First-principles data

Compound & Space group & System & Functional & Remark & Strain normal to the (10-10) plane [%] \\
\hline
ScInN2 & R-3m & +2.4% biaxial strain in the (10-10) plane & DFT-PBEsol & - & -1.362 \\
layered lithium cobaltate & - & (10$\bar{1}$0) in-plane biaxial strain of -1% & DFT-PBEsol & doubtful & 0.562 \\